Calculations on the reaction O-SiH3* + iPrOH → O-SiH2(OiPr)* + H2 (co-reactant's ligand exchange; following O-H* + SiH3(NiPr2) → O-SiH3* + HNiPr2; the grafted Si is bonded to one O of the surface) on α-cristobalite SiO2(101) with 4.9 single silanols per nm² (1.63 nm² cell) with transition-state theory on HSE06-D3(BJ)//r2SCAN+rVV10 with a ωB97M-V cluster correction (remark: r2SCAN+rVV10 missed its lab check on barriers; a higher saddle may lie on the way) yield a log10 of the rate constant of crossing the barrier in s⁻¹ (from the adsorbed state, 300 °C) of -1.4 and a log10 of the rate constant of crossing the barrier in s⁻¹ (from the adsorbed state, 400 °C) of 0.5.